First-principles data

m-hafnium oxide, H_i–La_Hf, net spin 1 μB at charge -1 and 0 μB at charge -2, in a metastable form at charge -1 by r2SCAN (remark: one charge is never the lowest (negative U); such energies were too low in their lab check) => vertical luminescence energy for conduction-band electron capture, initial defect charge -1 0.82 eV, vertical photoionisation energy for electron release from charge state -2 4.15 eV